Calculated properties

MgCa4Te5 (space group R-3m, no. 166) (at a pressure of 1.5 GPa) was studied in DFT-PBEsol, where its volume equals 29 Å³ per atom.
Ba5Mg (space group Cmmm) was studied in DFT (LDA) (remark: doubtful: it includes the strain energy of another functional's geometry), where its energy of formation equals 0.1 eV per atom.
Fe2MnTa3 (space group P4/mmm, no. 123) was studied in DFT-PBEsol (remark: doubtful), where its density of states within about 0.2 eV of the Fermi level equals 0.637 states/eV per atom and its largest spin moment on one atom equals 1.060 μB.
Within DFT-HSE06, Ta4CoAl3 (space group Cm) is found to have a volume of 16 Å³ per atom.
Within SevenNet-0 (machine-learned potential), SnAl2MgO6 (space group P-3m1, no. 164) (remark: without LO-TO splitting) is found to have a top optical phonon of 903 cm⁻¹.
Within AM05, In3RbI4 (space group Cmmm, no. 65) is found to have a volume of 44 Å³ per atom.
Within MACE-MPA-0 (machine-learned potential), InAl5As3Bi3 (space group P3m1) is found to have an energy of formation of -0.1 eV per atom.
FeMn3Pt4 (space group I4/mmm, no. 139) was studied in DFT-r2SCAN (remark: not the ground state; without LO-TO splitting), where its top optical phonon equals 253 cm⁻¹.
Within DFT-r2SCAN, CuTlO (space group P21/m, no. 11) (remark: doubtful) is found to have a lattice constant b of 6.412 Å.
Within PET-OMat-S (machine-learned potential), SrFeBi2O6 (space group R3) (+3% uniaxial strain along [0001]) is found to have an energy relative to the unstrained cell of 3.591 meV/atom and a uniaxial stress, positive in tension of 2.445 GPa.
Within DFT-r2SCAN, In2AuTi3 (space group P4/mmm, no. 123) (using the Sc3AuIn2 cell parameters) is found to have a mean distance to the nearest neighbour of 3.011 Å and a mean distance from the Ti site to its first shell of neighbours of 3.151 Å.
Within DFT-PBEsol, Ga4Co5Fe (space group P4/mmm, no. 123) (-0.8% (100) biaxial strain) is found to have a net moment of 0.5 μB per atom.
SnNi4Sb (space group P4mm, no. 99) was studied in DFT (LDA), where its volume equals 14 Å³ per atom.
Within DFT-r2SCAN, MgCa2GeN (space group P4/mmm, no. 123) is found to have an elastic constant C44 of 64.23 GPa, a Poisson's ratio (Hill average) of 0.202, a longitudinal speed of sound in a polycrystal of 6.429 km/s, a transverse speed of sound in a polycrystal of 3.927 km/s and an elastic Debye temperature of 477.8 K.
Ta4Os (space group I4/m) was studied in PET-OMat-S (machine-learned potential) (remark: without LO-TO splitting), where its top optical phonon equals 195 cm⁻¹.
CoRuAcO6 (space group P312, no. 149) (-2% (10-10) biaxial strain) was studied in DFT-r2SCAN, where its volume equals 13 Å³ per atom.